| crystal | space group | case | theory | remark | net magnetic moment of the defect with charge +1 [μB] |
|---|---|---|---|---|---|
| monoclinic HfO<sub>2</sub> | P2<sub>1</sub>/c, monoclinic | hafnium monovacancy paired with a fluorine-for-oxygen substitution (V<sub>Hf</sub>–F<sub>O</sub>) | HSE06 | the host may rearrange around F_O–v_Hf(+1) | 2 |